First-principles data

the gas-phase dissociative electron attachment e⁻ + BMe2(OEt) → BMe(OEt) + CH3⁻ by PBE0-D3(BJ)//ωB97X-D3(BJ) (remark: not checked against measurements) => thermochemical reaction threshold ΔE(0 K) 4.31 eV
dissociative ionization of gaseous BHF2 into BHF + F⁺ + 2 e⁻ by electron impact by r2SCAN-D4//ωB97X-D3(BJ) (remark: not checked against measurements) => thermochemical reaction threshold ΔE(0 K) 24.77 eV
the gas-phase dissociative ionization e⁻ + TeH(SiH3) → Te(SiH3) + H⁺ + 2 e⁻ by CCSD(T)//ωB97X-D3(BJ) (remark: not checked against measurements) => thermochemical reaction threshold ΔE(0 K) 16.32 eV
gas-phase dissociative electron attachment e⁻ + MoCl3(OiPr) → MoCl3⁻ + OiPr by B2GP-PLYP-D3(BJ)//ωB97X-D3(BJ) (remark: not checked against measurements) => thermochemical reaction threshold ΔE(0 K) 1.24 eV
gas-phase dissociative electron attachment e⁻ + MoMe5 → MoMe4 + CH3⁻ by PBE0-D3(BJ)//ωB97X-D3(BJ) (remark: not checked against measurements) => thermochemical reaction threshold ΔE(0 K) 1.27 eV
gas-phase dissociative ionization e⁻ + AsHEt → AsH⁺ + C2H5 + 2 e⁻ by PBE0-D3(BJ)//ωB97X-D3(BJ) (remark: not checked against measurements) => thermochemical reaction threshold ΔE(0 K) 12.00 eV
the gas-phase dissociative electron attachment e⁻ + Hf(OtBu)3 → Hf(OtBu)2⁻ + OtBu by r2SCAN-D4//ωB97X-D3(BJ) (remark: not checked against measurements) => thermochemical reaction threshold ΔE(0 K) 4.81 eV
gas-phase ion-pair formation e⁻ + AlH2(OMe) → AlH(OMe)⁺ + H⁻ + e⁻ by ωB97M-V//ωB97X-D3(BJ) (remark: not checked against measurements) => thermochemical reaction threshold ΔE(0 K) 9.59 eV
gas-phase dipolar dissociation e⁻ + Ru(CO) → CO⁺ + Ru⁻ + e⁻ by CCSD(T)//ωB97X-D3(BJ) (remark: not checked against measurements; an atom's spin-orbit lowering may be too small) => thermochemical reaction threshold ΔE(0 K) 14.89 eV
gas-phase dissociative ionization e⁻ + BMe2(O2CH) → BMe(O2CH)⁺ + CH3 + 2 e⁻ by CCSD(T)//ωB97X-D3(BJ) (remark: not checked against measurements) => thermochemical reaction threshold ΔE(0 K) 10.60 eV
gas-phase electron-impact dissociative ionization e + PtBr2(CO) → PtBr(CO)⁺ + Br + 2e by PBE0-D3(BJ)//ωB97X-D3(BJ) (remark: not checked against measurements) => thermochemical reaction threshold ΔE(0 K) 11.84 eV
gas-phase ion-pair dissociation e⁻ + CHI2 → CI2⁺ + H⁻ + e⁻ by r2SCAN-D4//ωB97X-D3(BJ) (remark: not checked against measurements) => thermochemical reaction threshold ΔE(0 K) 11.18 eV
the gas-phase dissociative ionization e⁻ + Nb(OEt)4 → Nb(OEt)3⁺ + OEt + 2 e⁻ by B2GP-PLYP-D3(BJ)//ωB97X-D3(BJ) (remark: not checked against measurements; a structure keeps a stray imaginary mode) => thermochemical reaction threshold ΔE(0 K) 9.30 eV
gas-phase dissociative ionization e⁻ + MoO2(OiPr) → MoO(OiPr) + O⁺ + 2 e⁻ by r2SCAN-D4//ωB97X-D3(BJ) (remark: not checked against measurements) => thermochemical reaction threshold ΔE(0 K) 20.27 eV
gas-phase dissociative electron attachment e⁻ + SbH2(SiMe3) → SbH2 + SiMe3⁻ by CCSD(T)//ωB97X-D3(BJ) (remark: not checked against measurements) => thermochemical reaction threshold ΔE(0 K) 1.66 eV
dissociative attachment (e + ZrI → Zr + I⁻, gas phase) by CCSD(T)//ωB97X-D3(BJ) (remark: not checked against measurements; a ground state's spin is unsure; an atom's spin-orbit lowering may be too small) => thermochemical reaction threshold ΔE(0 K) 0.09 eV
Ni⁻ formation from gaseous Ni(NH3) by electron attachment with loss of neutral NH3 by PBE0-D3(BJ)//ωB97X-D3(BJ) (remark: not checked against measurements; a ground state's spin is unsure) => thermochemical reaction threshold ΔE(0 K) -0.32 eV
dissociative electron capture by gaseous C2F5CN to give CF3CFCN + F⁻, parent molecule: pentafluoropropionitrile by CCSD(T)//ωB97X-D3(BJ) (remark: not checked against measurements) => thermochemical reaction threshold ΔE(0 K) 1.24 eV
gas-phase dissociative electron attachment e⁻ + GaMe2(SMe) → GaMe(SMe)⁻ + CH3 by ωB97M-V//ωB97X-D3(BJ) (remark: not checked against measurements) => thermochemical reaction threshold ΔE(0 K) 1.55 eV
gas-phase electron-impact dissociative ionization e + CH2ClI → CHClI⁺ + H + 2e by ωB97M-V//ωB97X-D3(BJ) => thermochemical reaction threshold ΔE(0 K) 12.06 eV
dissociative ionization of gaseous MoF5 into MoF4 + F⁺ + 2 e⁻ by electron impact by ωB97M-V//ωB97X-D3(BJ) (remark: not checked against measurements) => thermochemical reaction threshold ΔE(0 K) 21.38 eV
gas-phase dissociative electron attachment e⁻ + V(OiPr) → V⁻ + OiPr by r2SCAN-D4//ωB97X-D3(BJ) (remark: not checked against measurements) => thermochemical reaction threshold ΔE(0 K) 3.53 eV
ion-pair dissociation of gaseous LiI into Li⁺ and I⁻ by electron impact by r2SCAN-D4//ωB97X-D3(BJ) (remark: not checked against measurements) => thermochemical reaction threshold ΔE(0 K) 5.85 eV
gas-phase electron-impact dissociative ionization e + TiF4 → TiF3⁺ + F + 2e by r2SCAN-D4//ωB97X-D3(BJ) (remark: not checked against measurements) => thermochemical reaction threshold ΔE(0 K) 15.06 eV
gas-phase dissociative ionization e⁻ + GeMe2I → GeMeI⁺ + CH3 + 2 e⁻ by B2GP-PLYP-D3(BJ)//ωB97X-D3(BJ) (remark: not checked against measurements) => thermochemical reaction threshold ΔE(0 K) 10.10 eV
the gas-phase dissociative electron attachment e⁻ + Hguan → CH3CHNHC(N(CH3)2)NCH(CH3)2⁻ + CH3, parent molecule: N,N'-diisopropyl-N'',N''-dimethylguanidine by ωB97M-V//ωB97X-D3(BJ) (remark: not checked against measurements) => thermochemical reaction threshold ΔE(0 K) 3.28 eV
dissociative electron capture by gaseous RuF3(NH2) to give RuF2(NH2) + F⁻ by ωB97M-V//ωB97X-D3(BJ) (remark: not checked against measurements; a ground state's spin is unsure) => thermochemical reaction threshold ΔE(0 K) 0.00 eV
the gas-phase dissociative ionization e⁻ + SF2Cl → SFCl⁺ + F + 2 e⁻ by B2GP-PLYP-D3(BJ)//ωB97X-D3(BJ) (remark: not checked against measurements) => thermochemical reaction threshold ΔE(0 K) 11.69 eV
gas-phase electron-impact dissociative ionization e + SiF2(NCO) → SiF(NCO)⁺ + F + 2e by CCSD(T)//ωB97X-D3(BJ) (remark: not checked against measurements) => thermochemical reaction threshold ΔE(0 K) 14.48 eV
the gas-phase dissociative ionization e⁻ + SiMeCl2 → SiCl2⁺ + CH3 + 2 e⁻ by CCSD(T)//ωB97X-D3(BJ) (remark: not checked against measurements) => thermochemical reaction threshold ΔE(0 K) 11.62 eV
gas-phase dissociative ionization e⁻ + InMe3(NH3) → InMe2(NH3)⁺ + CH3 + 2 e⁻ by B2GP-PLYP-D3(BJ)//ωB97X-D3(BJ) (remark: not checked against measurements) => thermochemical reaction threshold ΔE(0 K) 7.77 eV
gas-phase electron-impact dissociative ionization e + HfOF2 → HfOF⁺ + F + 2e by CCSD(T)//ωB97X-D3(BJ) (remark: not checked against measurements) => thermochemical reaction threshold ΔE(0 K) 14.08 eV